Simulation summary

orthorhombic BiVO4(001) surface
functional: r²SCAN+rVV10
semilocal ionisation potential IP = E_vac − EV: 7.59 eV
electron affinity (semilocal DFT): 4.87 eV

Pb2MgTeO6 in R-3
functional: r²SCAN+rVV10
calculated density: 8.71 g/cm³
energy above the convex hull of competing phases: -15 meV per atom
cohesive energy: 4.45 eV/atom